* amorphous form of InGaZnO4, O atom (of a hydroxyl; neighbours Zn at 1.93 Å (which has 4 O), In at 2.13 Å (6 O), Zn at 2.17 Å (5 O); H at 0.979 Å; 0.98 Å from the defect) at interstitial H (charge +1; as a hydroxyl; nearest metals Zn at 2.2 Å, Zn at 2.4 Å, In at 2.5 Å, Ga at 2.7 Å and Ga at 2.8 Å): DFT-r2SCAN (remark: such values missed their lab check; a learned potential made the glass) C_Q (e²qQ/h) of ¹⁷O -4.66 MHz, η (EFG) 0.58
* amorphous mixed oxide of indium, gallium and zinc in the atomic proportions 1:1:4, O atom (bonded to 1 In, 1 Ga and 1 Zn; 3.25 Å from the defect) at interstitial H (charge -1; as a hydroxyl; nearest metals Zn at 2.4 Å, Zn at 2.4 Å, Ga at 3.1 Å, In at 3.4 Å and Ga at 3.4 Å): HSE06 on r2SCAN geometries (remark: such values missed their lab check; a learned potential made the glass; metals trap two of the electrons, and in HSE06 such forms are almost never as stable as charge +1) C_Q (e²qQ/h) of ¹⁷O 4.75 MHz
* amorphous In2O3, O atom (bonded to 3 In; 3.81 Å from the defect) at an O vacancy holding one H (charge +1; as H on metal; the missing O was bonded to 4 In; nearest metals In at 2.0 Å, In at 2.5 Å, In at 2.6 Å, In at 3.0 Å and In at 3.7 Å): DFT-r2SCAN (remark: such values missed their lab check; a learned potential made the glass) C_Q (e²qQ/h) of ¹⁷O 5.11 MHz, η (EFG) 0.62
* amorphous mixed oxide of indium, gallium and zinc in the atomic proportions 3:1:2, O atom (bonded to 2 Ga and 1 Zn; to 1 In, 2 Ga and 1 Zn without the defect; 3.29 Å from the defect) at interstitial H (charge +1; as a hydroxyl; nearest metals Zn at 2.5 Å, In at 2.5 Å, Zn at 2.7 Å, In at 2.8 Å and Ga at 3.5 Å): HSE06 on r2SCAN geometries (remark: such values missed their lab check; a learned potential made the glass; includes a lasting rearrangement of the glass) C_Q (e²qQ/h) of ¹⁷O 4.65 MHz
* amorphous In-Ga-Zn oxide (In:Ga:Zn = 4:2:3), O atom (neighbours Zn at 1.94 Å (which has 5 O), In at 2.08 Å (6 O), In at 2.13 Å (4 O); 2.72 Å from the defect) at an O vacancy holding one H (charge -1; as H on metal; the missing O was bonded to 2 In and 2 Zn; nearest metals In at 2.1 Å, Zn at 2.2 Å, Zn at 2.3 Å, In at 2.4 Å and In at 2.8 Å): HSE06 on r2SCAN geometries (remark: such values missed their lab check; a learned potential made the glass; it may ionize in a larger cell; metals trap two of the electrons, and in HSE06 such forms are almost never as stable as charge +1) C_Q (e²qQ/h) of ¹⁷O 4.42 MHz, η (EFG) 0.80
* amorphous mixed oxide of indium, gallium and zinc in the atomic proportions 3:1:1, O atom (bonded to 2 In, 1 Ga and 1 Zn at 1.88 to 2.28 Å) (the lower in coupling of 2 such), sample 2, generated by quenching, no defect introduced: HSE06 on r2SCAN geometries (remark: such values missed their lab check; a learned potential made the glass) C_Q (e²qQ/h) of ¹⁷O -3.03 MHz
* In-Zn-O in the amorphous phase (In:Zn at. ratio 1:3), O atom (neighbours Zn at 1.97 Å (which has 4 O), Zn at 2.01 Å (4 O), Zn at 2.01 Å (4 O), Zn at 2.07 Å (4 O); 2.76 Å from the defect) at interstitial H (charge -1; as H on metal; nearest metals Zn at 1.6 Å, Zn at 1.9 Å, In at 2.7 Å, Zn at 2.9 Å and Zn at 2.9 Å): LAK on r2SCAN geometries (remark: such values missed their lab check; a learned potential made the glass; usually not the lowest form at this charge; includes a lasting rearrangement of the glass) C_Q (e²qQ/h) of ¹⁷O 4.36 MHz, η (EFG) 0.09
* In-Zn-O in the amorphous phase (In:Zn at. ratio 1:5), O atom (bonded to 1 In and 2 Zn; 3.73 Å from the defect) at an O vacancy (charge 0; the missing O was bonded to 4 Zn; nearest metals Zn at 1.4 Å, Zn at 1.7 Å, Zn at 2.1 Å, Zn at 2.5 Å and Zn at 3.6 Å): HSE06 on r2SCAN geometries (remark: such values missed their lab check; a learned potential made the glass) C_Q (e²qQ/h) of ¹⁷O 5.16 MHz
* Ga-Zn-O in the amorphous phase (Ga:Zn at. ratio 1:5), O atom (bonded to 1 Ga and 3 Zn at 1.91 to 2.05 Å), sample 1, generated by quenching, no defect introduced: DFT-r2SCAN (remark: such values missed their lab check; a learned potential made the glass) C_Q (e²qQ/h) of ¹⁷O 3.07 MHz, η (EFG) 0.72
* amorphous mixed oxide of indium, gallium and zinc in the atomic proportions 1:3:2, O atom (bonded to 1 In, 1 Ga and 1 Zn at 1.82 to 2.03 Å), sample 1, generated by quenching, no defect introduced: HSE06 on r2SCAN geometries (remark: such values missed their lab check; a learned potential made the glass) C_Q (e²qQ/h) of ¹⁷O 5.71 MHz
* amorphous mixed oxide of indium, gallium and zinc in the atomic proportions 1:1:2, O atom (bonded to 1 Ga and 3 Zn at 1.90 to 2.09 Å), sample 3, generated by quenching, no defect introduced: HSE06 on r2SCAN geometries (remark: such values missed their lab check; a learned potential made the glass) C_Q (e²qQ/h) of ¹⁷O -4.29 MHz
* amorphous form of Ga2O3, O atom (bonded to 3 Ga at 1.81 to 1.94 Å) (the higher in coupling of 2 such), sample 1, generated by quenching, no defect introduced: r2SCAN with semicore states (remark: such values missed their lab check; a learned potential made the glass) C_Q (e²qQ/h) of ¹⁷O 5.83 MHz
* amorphous mixed oxide of indium, gallium and zinc in the atomic proportions 2:1:1, O atom (bonded to 2 In and 1 Ga at 1.84 to 2.12 Å), sample 3, generated by quenching, no defect introduced: r2SCAN with semicore states (remark: such values missed their lab check; a learned potential made the glass) C_Q (e²qQ/h) of ¹⁷O 4.78 MHz
* amorphous In-Ga-Zn oxide (In:Ga:Zn = 2:1:3), O atom (bonded to 3 In and 1 Zn; 3.16 Å from the defect) at an O vacancy (charge +2; the missing O was bonded to 1 In and 2 Zn; nearest metals Zn at 2.2 Å, Zn at 2.3 Å, In at 2.4 Å, Zn at 3.1 Å and In at 3.1 Å): DFT-r2SCAN (remark: such values missed their lab check; a learned potential made the glass) C_Q (e²qQ/h) of ¹⁷O 4.69 MHz, η (EFG) 0.49
* amorphous mixed oxide of indium, gallium and zinc in the atomic proportions 5:1:6, O atom (bonded to 2 In, 1 Ga and 1 Zn; 2.97 Å from the defect) at an O vacancy holding two H (charge +2; as one H on metal and a hydroxyl; the missing O was bonded to 1 In and 3 Zn; nearest metals Zn at 1.8 Å, In at 2.0 Å, Zn at 2.4 Å, Zn at 2.4 Å and In at 3.6 Å): DFT-r2SCAN (remark: such values missed their lab check; a learned potential made the glass; includes a lasting rearrangement of the glass) C_Q (e²qQ/h) of ¹⁷O -1.75 MHz, η (EFG) 0.89
* In-Ga-O in the amorphous phase (In:Ga at. ratio 3:1), O atom (bonded to 3 In and 1 Ga; 3.43 Å from the defect) at interstitial H (charge -1; as H on metal; nearest metals Ga at 1.7 Å, In at 1.7 Å, Ga at 2.6 Å, In at 2.9 Å and In at 3.4 Å): DFT-r2SCAN (remark: such values missed their lab check; a learned potential made the glass; usually not the lowest form at this charge; includes a lasting rearrangement of the glass) C_Q (e²qQ/h) of ¹⁷O 2.38 MHz, η (EFG) 0.08
* amorphous In-Ga-Zn oxide (In:Ga:Zn = 1:3:6), O atom (bonded to 1 Ga and 2 Zn; 3.85 Å from the defect) at interstitial H (charge -1; as a hydroxyl; nearest metals Zn at 2.5 Å, Zn at 2.5 Å, Zn at 2.6 Å, Zn at 2.8 Å and Zn at 3.0 Å): HSE06 on r2SCAN geometries (remark: such values missed their lab check; a learned potential made the glass; it may ionize in a larger cell; metals trap two of the electrons, and in HSE06 such forms are almost never as stable as charge +1; the sign means little, as η is near 1) C_Q (e²qQ/h) of ¹⁷O 3.41 MHz
* amorphous mixed oxide of indium, gallium and zinc in the atomic proportions 1:4:1, O atom (bonded to 3 Ga at 1.85 to 1.92 Å), sample 1, generated by quenching, no defect introduced: DFT-r2SCAN (remark: such values missed their lab check; a learned potential made the glass) C_Q (e²qQ/h) of ¹⁷O 5.79 MHz, η (EFG) 0.84
* In-Zn-O in the amorphous phase (In:Zn at. ratio 2:1), O atom (bonded to 4 In; 3.38 Å from the defect) at interstitial H (charge +1; as a hydroxyl; nearest metals In at 2.4 Å, In at 2.7 Å, In at 2.8 Å, In at 2.9 Å and In at 3.3 Å): HSE06 on r2SCAN geometries (remark: such values missed their lab check; a learned potential made the glass; the sign means little, as η is near 1) C_Q (e²qQ/h) of ¹⁷O -3.10 MHz
* Ga-Zn-O in the amorphous phase (Ga:Zn at. ratio 1:1), O atom (bonded to 1 Ga and 2 Zn; 3.58 Å from the defect) at an O vacancy (charge +2; the missing O was bonded to 2 Ga and 1 Zn; nearest metals Ga at 1.9 Å, Ga at 2.0 Å, Zn at 2.2 Å, Zn at 3.1 Å and Ga at 3.2 Å): LAK on r2SCAN geometries (remark: such values missed their lab check; a learned potential made the glass) C_Q (e²qQ/h) of ¹⁷O 3.99 MHz
* Ga-Zn-O in the amorphous phase (Ga:Zn at. ratio 1:2), O atom (bonded to 1 Ga and 3 Zn at 1.85 to 2.07 Å), sample 1, generated by quenching, no defect introduced: HSE06 on r2SCAN geometries (remark: such values missed their lab check; a learned potential made the glass) C_Q (e²qQ/h) of ¹⁷O -2.51 MHz
* In-Zn-O in the amorphous phase (In:Zn at. ratio 1:1), O atom (bonded to 4 In; 3.30 Å from the defect) at an O vacancy (charge 0; the missing O was bonded to 1 In and 3 Zn; nearest metals In at 1.5 Å, Zn at 1.7 Å, Zn at 2.4 Å, Zn at 2.4 Å and In at 3.4 Å): HSE06 on r2SCAN geometries (remark: such values missed their lab check; a learned potential made the glass) C_Q (e²qQ/h) of ¹⁷O -2.12 MHz
* In-Ga-O in the amorphous phase (In:Ga at. ratio 2:1), O atom (bonded to 2 In and 1 Ga at 1.88 to 2.14 Å), sample 1, generated by quenching, no defect introduced: LAK on r2SCAN geometries (remark: such values missed their lab check; a learned potential made the glass) C_Q (e²qQ/h) of ¹⁷O 5.11 MHz
* amorphous In-Ga-Zn oxide (In:Ga:Zn = 2:3:1), O atom (bonded to 2 In and 1 Ga at 1.87 to 2.20 Å), defect-free, quenched sample 1: HSE06 on r2SCAN geometries (remark: such values missed their lab check; a learned potential made the glass) C_Q (e²qQ/h) of ¹⁷O 5.54 MHz
* amorphous mixed oxide of indium, gallium and zinc in the atomic proportions 4:1:1, O atom (bonded to 2 In and 2 Zn; to 2 In, 1 Ga and 1 Zn without the defect; 2.95 Å from the defect) at an O vacancy (charge +2; the missing O was bonded to 3 In and 1 Zn; nearest metals In at 2.4 Å, In at 2.6 Å, Zn at 2.6 Å, In at 2.7 Å and In at 3.3 Å): DFT-r2SCAN (remark: such values missed their lab check; a learned potential made the glass) C_Q (e²qQ/h) of ¹⁷O 3.50 MHz, η (EFG) 0.50
* amorphous In-Ga oxide (In:Ga = 1:1), O atom (of a hydroxyl; neighbours In at 2.18 Å (which has 6 O), In at 2.24 Å (6 O), In at 2.61 Å (5 O); H at 0.975 Å; 0.97 Å from the defect) at interstitial H (charge -1; as a hydroxyl; nearest metals In at 2.4 Å, In at 2.5 Å, Ga at 2.8 Å, In at 2.9 Å and In at 3.0 Å): LAK on r2SCAN geometries (remark: such values missed their lab check; a learned potential made the glass; it may ionize in a larger cell; metals trap two of the electrons, and in HSE06 such forms are almost never as stable as charge +1; includes a lasting rearrangement of the glass; the sign means little, as η is near 1) C_Q (e²qQ/h) of ¹⁷O -6.00 MHz, η (EFG) 0.76
* In-Zn-O in the amorphous phase (In:Zn at. ratio 5:1), O atom (bonded to 4 In; 2.67 Å from the defect) at interstitial H (charge -1; as H on metal; nearest metals In at 2.0 Å, In at 2.0 Å, In at 2.7 Å, In at 3.1 Å and In at 3.2 Å): HSE06 on r2SCAN geometries (remark: such values missed their lab check; a learned potential made the glass; usually not the lowest form at this charge; includes a lasting rearrangement of the glass) C_Q (e²qQ/h) of ¹⁷O 3.30 MHz
* amorphous mixed oxide of indium, gallium and zinc in the atomic proportions 1:2:1, O atom (bonded to 1 Ga and 2 Zn; 3.88 Å from the defect) at interstitial H (charge -1; as H on metal; nearest metals Zn at 1.5 Å, Ga at 2.1 Å, In at 3.3 Å, Zn at 3.4 Å and Ga at 3.5 Å): HSE06 on r2SCAN geometries (remark: such values missed their lab check; a learned potential made the glass; usually not the lowest form at this charge; includes a lasting rearrangement of the glass) C_Q (e²qQ/h) of ¹⁷O 4.66 MHz